Sn_6/Ge(100)-p(2×2), clean, asymmetric dimers, lowest form found, unreacted with the surface by DFT (PBEsol) (remark: the same calculation in r2SCAN+rVV10 missed its lab check; a larger cell may hold a lower, longer shape; rests on an intact structure that is metastable against reacting with the surface; the flat form isn't level) -> binding energy per atom relative to isolated adatoms (positive = bound) 0.37 eV, E_(N−1) + E_1 − E_N (adsorbed clusters and isolated adatom) 0.41 eV, fragmentation energy into adsorbed clusters of 4 and 2 atoms -0.09 eV, fragmentation energy into adsorbed clusters of 3 and 3 atoms -0.09 eV
cluster of 3 Re atoms on the bare monoclinic HfO2(-111) surface, lowest form found, unreacted with the surface by r2SCAN+rVV10 (remark: this method missed its lab check; rests on an intact structure that is metastable against reacting with the surface; the flat form isn't level) -> binding energy per atom relative to isolated adatoms (positive = bound) 2.32 eV, E_(N−1) + E_1 − E_N (adsorbed clusters and isolated adatom) 3.80 eV, energy per atom relative to the bulk metal 3.58 eV, mean adsorption energy per atom relative to free atoms (positive = exothermic) 4.38 eV
a 5-atom Sn cluster on bare β-Si3N4(0001), lowest form found, unreacted with the surface by rev-vdW-DF2 (remark: the same calculation in r2SCAN+rVV10 missed its lab check; the surface is metastable, as it has a lower form) -> binding energy per atom relative to isolated adatoms (positive = bound) 0.33 eV, fragmentation energy into adsorbed clusters of 3 and 2 atoms 0.38 eV
adsorbed molybdenum cluster of 2 atoms on single-layer MoTe2, lowest form found, unreacted with the surface by DFT (PBEsol) (remark: the same calculation in r2SCAN+rVV10 missed its lab check; an atom lies within the surface; the cluster lies on the sheet's other side; rests on an intact structure that is metastable against reacting with the surface) -> binding energy per atom relative to isolated adatoms (positive = bound) -1.04 eV, E_(N−1) + E_1 − E_N (adsorbed clusters and isolated adatom) -2.07 eV
Sn3/MoS2 monolayer, freestanding, with 1 in 16 top S atoms vacant, lowest form found, unreacted with the surface by rev-vdW-DF2 (remark: the same calculation in r2SCAN+rVV10 missed its lab check; each separated part has a vacancy of its own; the flat form isn't level) -> binding energy per atom relative to isolated adatoms (positive = bound) -0.45 eV, E_(N−1) + E_1 − E_N (adsorbed clusters and isolated adatom) -0.78 eV
Nb2 cluster adsorbed on the bare TiN(111) surface with Ti termination, lowest form found, unreacted with the surface by r2SCAN+rVV10 (remark: this method missed its lab check; the program warned about an electronic state; the slab's magnetism may be an artefact) -> binding energy per atom relative to isolated adatoms (positive = bound) 0.38 eV, E_(N−1) + E_1 − E_N (adsorbed clusters and isolated adatom) 0.75 eV, energy per atom relative to the bulk metal 0.99 eV, mean adsorption energy per atom relative to free atoms (positive = exothermic) 5.78 eV
adsorbed Ru_3 cluster on the clean (001) surface of C54-type TiSi2, lowest form found, including any reaction with the surface by r2SCAN+rVV10 (remark: this method missed its lab check; may include a change of the surface itself; it reacts with the surface, and a lower structure may well be missing; the thin slab distorts; the surface is metastable, as it has a lower form) -> binding energy per atom relative to isolated adatoms (positive = bound) 0.09 eV, energy per atom relative to the bulk metal -1.46 eV, mean adsorption energy per atom relative to free atoms (positive = exothermic) 8.13 eV
Zn_6/α-cristobalite SiO2(101) with 4.9 single Si–OH groups per nm², lowest form found, unreacted with the surface by DFT (PBEsol) (remark: the same calculation in r2SCAN+rVV10 missed its lab check) -> binding energy per atom relative to isolated adatoms (positive = bound) 0.37 eV, energy per atom relative to the bulk metal 1.15 eV, mean adsorption energy per atom relative to free atoms (positive = exothermic) 0.43 eV, fragmentation energy into adsorbed clusters of 4 and 2 atoms 0.48 eV, fragmentation energy into adsorbed clusters of 3 and 3 atoms 1.08 eV
Pd_4 cluster on a 1T-HfS2 monolayer, lowest form found, unreacted with the surface by HSE06+D3(BJ)//r2SCAN+rVV10 (remark: the same calculation in r2SCAN+rVV10 missed its lab check) -> binding energy per atom relative to isolated adatoms (positive = bound) -0.28 eV, mean adsorption energy per atom relative to free atoms (positive = exothermic) 3.00 eV
Mg_3 cluster on a 1T-PtSe2 monolayer, lowest form found, unreacted with the surface by rev-vdW-DF2 (remark: the same calculation in r2SCAN+rVV10 missed its lab check; rests on an intact structure that is metastable against reacting with the surface) -> binding energy per atom relative to isolated adatoms (positive = bound) 0.05 eV, E_(N−1) + E_1 − E_N (adsorbed clusters and isolated adatom) 0.18 eV, energy per atom relative to the bulk metal 0.52 eV, mean adsorption energy per atom relative to free atoms (positive = exothermic) 0.85 eV
tungsten 2-atom cluster on the bare buckled-dimer Si0.5Ge0.5(100) p(2×2) surface, lowest form found, including any reaction with the surface by r2SCAN+rVV10 (remark: this method missed its lab check; may include a change of the surface itself; it reacts with the surface, and a lower structure may well be missing) -> binding energy per atom relative to isolated adatoms (positive = bound) 0.50 eV
W_2 supported on Si(100)(2×1)-H, two H per dimer (one on each dimer atom), lowest form found, including any reaction with the surface by rev-vdW-DF2 (remark: the same calculation in r2SCAN+rVV10 missed its lab check; an atom lies within the surface; includes the cost of raising sunken adatoms to the surface; it reacts with the surface, and a lower structure may well be missing) -> binding energy per atom relative to isolated adatoms (positive = bound) 0.56 eV
clean InP(110) surface with an adsorbed Pd_2 cluster, lowest form found, including any reaction with the surface by HSE06+D3(BJ)//r2SCAN+rVV10 (remark: the same calculation in r2SCAN+rVV10 missed its lab check; an atom lies within the surface; includes the cost of raising sunken adatoms to the surface; it reacts with the surface, and a lower structure may well be missing) -> binding energy per atom relative to isolated adatoms (positive = bound) 0.08 eV
Sn_5 on bare CoSi2(111) terminated by a Si-Co-Si trilayer, lowest form found, unreacted with the surface by r2SCAN+rVV10 (remark: this method missed its lab check; a larger cell may hold a lower, longer shape) -> binding energy per atom relative to isolated adatoms (positive = bound) -0.50 eV, E_(N−1) + E_1 − E_N (adsorbed clusters and isolated adatom) -0.32 eV, mean adsorption energy per atom relative to free atoms (positive = exothermic) 4.13 eV, fragmentation energy into adsorbed clusters of 3 and 2 atoms 0.36 eV
a 5-atom Ti cluster on bare GaN(10-10), lowest form found, unreacted with the surface by DFT (PBEsol) (remark: the same calculation in r2SCAN+rVV10 missed its lab check; the intact adatom is only metastable; rests on an intact structure that is metastable against reacting with the surface) -> binding energy per atom relative to isolated adatoms (positive = bound) 0.08 eV, E_(N−1) + E_1 − E_N (adsorbed clusters and isolated adatom) -0.19 eV
Ag_6 cluster on a 1T-SnS2 monolayer, lowest form found, unreacted with the surface by rev-vdW-DF2 (remark: the same calculation in r2SCAN+rVV10 missed its lab check) -> binding energy per atom relative to isolated adatoms (positive = bound) 0.22 eV, E_(N−1) + E_1 − E_N (adsorbed clusters and isolated adatom) 0.38 eV, energy per atom relative to the bulk metal 0.84 eV, mean adsorption energy per atom relative to free atoms (positive = exothermic) 1.93 eV, fragmentation energy into adsorbed clusters of 4 and 2 atoms 0.95 eV, fragmentation energy into adsorbed clusters of 3 and 3 atoms 0.64 eV